a-InGaZnO (In:Ga:Zn = 1:2:1), Ga atom (bonded to 4 O; 3.00 Å from the defect) at interstitial H (charge +1; as a hydroxyl; nearest metals Ga at 2.5 Å, Zn at 2.5 Å, Zn at 2.6 Å, In at 2.8 Å and Ga at 3.0 Å) by HSE06 on r²SCAN geometries (remark: such values missed their lab check; a learned potential made the glass) → ⁷¹Ga QCC (C_Q) 13.8 MHz
Si2Zr (Cmcm, orthorhombic), Cr-for-Zr substitution (CrZr) by RPBE on r²SCAN geometries → local magnetic moment on Cr 2.45 μ_B
amorphous ternary oxide containing gallium and zinc in a mole ratio of 1 to 1, O atom (bonded to 2 Ga and 2 Zn; to 2 Ga and 1 Zn without the defect; 3.38 Å from the defect) at an O vacancy (charge +2; the missing O was bonded to 1 Ga and 2 Zn; nearest metals Zn at 1.9 Å, Ga at 2.4 Å, Zn at 2.4 Å, Ga at 2.7 Å and Zn at 2.8 Å) by LAK on r²SCAN geometries (remark: such values missed their lab check; a learned potential made the glass) → C_Q (e²qQ/h) of ¹⁷O -1.42 MHz
low-cristobalite SiO2 (101) facet terminated by single silanols at 4.9/nm², O atom (in C3H9O4Si; bonded to 2 O) of the adsorbed product of the step O-SiHMe(OEt)* + O3 → O-SiH(OEt)(OOOMe)* (earlier: SiHMe(OEt)2 binds at O-H and loses OEt as EtOH), adsorbed at an areal density of 0.61/nm² by r²SCAN+rVV10 (remark: the product may have lower forms) → shortest O-O bond distance 1.40 Å, max. O-O bond distance 1.49 Å, height z (z = 0 at the top heavy atom of the adsorbate-free surface) 2.1 Å
Mo3Si (Pm-3n, cubic), Cl_i migration, at the top of the highest barrier on the 3D diffusion pathway, 3 Mo and 2 Si neighboring Cl by DFT (r2SCAN) → partial charge on chlorine from Bader analysis -1.00 e, Bader atomic volume of chlorine 13.3 Å3
hydroxyl-covered m-HfO2(-111) with terminal OH at 2.3/nm², bridging OH at 2.3/nm² and H2O at 2.3/nm², F atom (bonded to Hf of the surface; accepting an H bond from O) of reacted NF3 (split into FNO (with O from the slab, with no bond to the surface) and 2 × F (on Hf)), adsorbed at an areal density of 0.76/nm² by r²SCAN on r²SCAN+rVV10 geometries (remark: other products may be lower) → net Bader charge of the fluorine atom in the ground state -0.77 e, q_Bader(F) with the core hole (hole charge included) 0.00 e, increase in the adsorbate's Bader electron population with the core hole (an overestimate of the charge transfer) 0.27
NbSi2 (P6_222, hexagonal), Pd interstitial defect (Pd_i) by DFT (r2SCAN) (remark: not checked against measurements) → solution energy of Pd relative to bulk Pd 2.62 eV
bare Ru(0001), band of the rock of CH3 bonded to three Ru (the higher in wavenumber of 2 such; one mode per cell) at the reacting site before the step Me* + H* → CH4 (earlier: CH4 dissociates at a bond to H), 1.0 nm² cell by DFT (PBEsol) (remark: not checked against measurements) → IR band intensity per simulation cell (electric field along the surface normal) 0.0 km/mol
AlRu (Pm-3m, cubic), randomly distributed substitutional Rh on Ru sites, 25.0 defects per 100 lattice sites, i.e. 50% of the Ru sublattice by DFT (PBEsol) → g(E_F), electronic density of states per atom at the Fermi level 0.41 states/(eV atom)
Sb-site-doped InSb (F-43m) with 4.5×10²⁰ S atoms per cm³ (3.12% of that sublattice), periodic dopant array, charge state q = 0, cell fixed to the undoped r2SCAN+rVV10 lattice, no SOC by DFT (r2SCAN) (remark: the same calculation in HSE06 missed its lab check) → theoretical shift in band-gap energy when the undoped host is given as many electrons, balanced by a uniform positive background charge -0.002 eV
bare InP(110) following bromine adsorption, 16.3 × 10¹⁴ cm⁻² Br added, surface unit cell of 1.47 nm² by rev-vdW-DF2//r²SCAN+rVV10 (remark: a lower structure may exist; a rebuilt layer, which a real surface needn't reach; r2SCAN+rVV10 missed its lab check on level shifts) → shift of the vacuum level from the unmodified surface, relative to the potential deep in the slab 1.36 eV
vapor-phase ligand metathesis of RuOF4 with BCl3 giving RuOClF3 and BCl2F by ωB97X-D3(BJ) → activation entropy at 298 K and 1 bar relative to the separated reactants on the singlet surface -166.1 J/(mol K), ZPE correction to the singlet barrier height measured from the isolated reactants 0.9 kJ/mol
transition state of the gas-phase ligand exchange Co(Me-amd)2 + Al(CH3)3 → Co(Me-amd)(CH3) + Al(Me-amd)(CH3)2, quartet path, step 1 of 2; Me-amd: N,N'-dimethylacetamidinate by ωB97X-D3(BJ) → Co–N distance (bond broken in the reaction) 2.05 Å, cobalt-nitrogen bond order from Mayer analysis for the bond that the reaction breaks 0.69, Al–C distance (bond broken in the reaction) 2.00 Å, aluminum-carbon bond order from Mayer analysis for the bond that the reaction breaks 0.95, separation of the cobalt and carbon atoms between which the reaction forms a bond 2.73 Å, bond order (Mayer) of the Co–C bond formed on going from reactants to products 0.11
GaN, S-vacancy pair (SN–VN), charge +1, spin 1/2, about C1 symmetry, nucleus: Ga with 4 N at 1.94 to 1.95 Å, 3.16 Å from the atom with the most spin by hybrid DFT (HSE06) → nuclear quadrupole coupling constant (NQCC) of gallium-69 5.03 MHz, nuclear quadrupole coupling asymmetry η 0.57, net spin within the atom's Voronoi cell 0.009 electrons, s-orbital spin population in the atom's PAW sphere 0.003 electrons, integrated p spin density inside the atomic PAW sphere 0.005 electrons, N_d↑ − N_d↓ in the atom's PAW sphere 0.001 electrons
baddeleyite (O2Zr), Nb-Si pair (NbZr–SiZr), charge 0, C1 symmetry, local vibrational mode: the 2nd highest of 2, mainly a stretch of O-Si by DFT (r2SCAN) → squared amplitude of the normalised mass-weighted eigenvector on one O atom at a distance of 1.65 Å from the defect Si 0.64, proportion of the vibrational mode's kinetic energy localised on the silicon of the defect 0.26, squared amplitude of the normalised mass-weighted eigenvector on one O atom at a distance of 1.72 Å from the defect Si 0.04
a-InGaZnO (In:Ga:Zn = 2:1:2), O atom (of a hydroxyl; neighbours Zn at 1.99 Å (which has 4 O), Ga at 2.05 Å (6 O), Zn at 2.08 Å (5 O); H at 0.969 Å; 0.97 Å from the defect) at interstitial H (charge +1; as a hydroxyl; nearest metals Zn at 2.3 Å, Ga at 2.5 Å, Zn at 2.5 Å, In at 2.7 Å and Ga at 2.9 Å) by DFT (r2SCAN) (remark: not checked against measurements; a learned potential made the glass; without the cell's charged background, about 0.2 eV higher per unit of positive charge; with the core hole its sign may differ) → O 1s BE shift (initial state only) vs. mean O BE of the defect-free film 0.46 eV, initial-state ΔBE(O 1s) vs. the same atom without the defect 0.81 eV